DFT results

crystal & space group & case & method & remark & result \\
\hline
amorphous InGaZnO4 & - & In atom (bonded to 4 O; 3.15 Å from the defect) at interstitial H (charge -1; as H on metal; nearest metals In at 1.8 Å, In at 1.8 Å, Ga at 2.7 Å, Ga at 3.1 Å and In at 3.2 Å) & HSE06 on r²SCAN geometries & such values missed their lab check, which had only other elements; a learned potential made the glass; usually not the lowest form at this charge & ¹¹⁵In quadrupolar coupling constant C_Q -173 MHz \\
hydroxylated hexagonal La2O3(0001), with 10.0 OH per nm² & - & HfCl4 adsorbed, 1.20 nm² cell & ωB97M-V//r²SCAN+rVV10 & not checked against measurements; includes a rearrangement of the surface; the slab has a lower form; the surface has many forms, and lower ones may exist & E_ads of the molecule (negative = bound) -4.02 eV \\
the Cu adatom on Al-terminated θ-CuAl2(110) & - & top atoms shifted to the lowest form found in the cut's own cell & PBEsol & not checked against measurements & ΔE_f^eff vs. stoichiometric bulk at 300 °C 0.53 eV \\
β-Si3N4 & P63/m & Sb on N's site, on the N site with 3 Si neighbours at a mean 1.74 Å, net spin 1 μB at charge -3 and 0 μB at charge -4 & HSE06 & it has rearranged away from the named sites; one charge is never the lowest (negative U); an unsure charge correction; such barriers missed their lab check, and real ones can be far lower & classical electron trapping barrier from configuration-coordinate potential energy curves, defect charge -3 before capture 0.01 eV; Marcus activation energy for electron capture by the defect in charge state -3 0.01 eV \\